With GGA-PBEsol, we obtain for Ag substituting for Ge in Fe3Ge [Fm-3m] (1 in 8) a N(E) within ~0.4 eV of EF of 0.934 states/eV per atom, a spin polarization P close to the Fermi level of -8.79 %, a net spin magnetisation per cell of 43.32 μ_B and a maximum local spin moment of 2.556 μ_B.
With r²SCAN, we obtain for Zr8ZnO9 [No. 146] (distant pair) a N(E) within ~0.4 eV of EF of 0.364 states/eV per atom.
Calculations on Ti replacing Al (Ti(Al)) (site 1 of 2) in D022 tantalum trialuminide [No. 139] (1/27 substitution) with r²SCAN yield a N(E) within ~0.4 eV of EF of 0.218 states/eV per atom.
With LDA, we obtain for SrHfSb2 [No. 166] a N(E) within ~0.4 eV of EF of 0.259 states/eV per atom.